Ca2Cu2AsSb in P-6m2, (11-20) surface, 4.3 Å film / GGA-PBEsol / IP: 4.00 eV
NaH₃PNO₃ in P6₃, Sr-for-Na substitution, 1 in 6 / SG4 / substitution energy E_sub: 1.03 eV
PtCo₂RuAl₄ in I4/mmm / GGA-PBEsol / volume: 12.5 Å³/atom
Ba4SrAu in P21/m, (010) surface, 12.5 Å film / BLYP+D3(BJ) (remark: doubtful: it includes the strain energy of another functional's geometry) / E_surf: 0.65 J/m^2
KCrSeTe in R3m, (11-20) slab, 3.9 Å film / r²SCAN / E_surf: 0.33 J/m^2
GaAl₂N₃ in C2/m, (100) slab, 6.2 Å film / r²SCAN+D3(BJ) / electron affinity: 2.64 eV
MnGaGe in P4/nmm, Sc substituting for Mn, 1 in 8 / r²SCAN (remark: doubtful: it includes the strain energy of another functional's geometry) / substitution energy E_sub: -0.65 eV
Hf₂TiPd₄As₄ in P1, Sc-for-Hf substitution (15-fold site), 1 in 6 / HSE / calculated ε(lowest unoccupied) − ε(highest occupied): 0.000 eV